DFT results

With PET-OMAD-S (machine-learned potential), we obtain for monoclinic SnGeSi₄N₈ (space group Pm) a mean atomic volume of 11.6 Å³/atom.
Calculations on monoclinic VTiHf₂N₄ (space group P2/m) (-0.8% (001) biaxial strain) with GGA-PBE yield a calculated energy band gap of 0.00 eV.
Calculations on WNbO4 (space group Cmmm) with PW91 yield a density of states N(E) averaged over approximately E_F ± 0.2 eV of 0.503 states/eV per atom.
With LAK, we obtain for trigonal Ga₂CO (space group P3m1) a density of states N(E) averaged over approximately E_F ± 0.2 eV of 0.102 states/eV per atom.
With PBE+D3(BJ), we obtain for rhombohedral SnBi₂CaO₆ (space group R3̄) (+0.75% (0001) biaxial strain) a mean atomic volume of 15.5 Å³/atom.
Calculations on orthorhombic AlBNAs (space group Pmm2) with LAK yield a density of states N(E) averaged over approximately E_F ± 0.2 eV of 0.185 states/eV per atom and a mean Fermi velocity ⟨v_F⟩ of 8.642 10⁵ m/s.
With r²SCAN, we obtain for orthorhombic Li₅PS₄Cl₂ (space group Amm2) (+1% (001) biaxial strain) a mean atomic volume of 18.6 Å³/atom.
With GGA-PBE, we obtain for rhombohedral Sn₂Ag₃Li₃ (space group R3m) (uniaxial strain ∥ [11̄00]: +0.5%) a mean atomic volume of 18.2 Å³/atom.